DFT results

Calculations on an In atom (bonded to 5 O at 2.04 to 2.27 Å) in melt-quenched amorphous InGaZnO4 (quench rate 270 K/ps) (sample 3, generated by quenching, no defect introduced) with r²SCAN with semicore states (remark: such values missed their lab check, which had only other elements; a learned potential made the glass; the sign means little, as η is near 1) yield a C_Q(¹¹⁵In) of 290 MHz.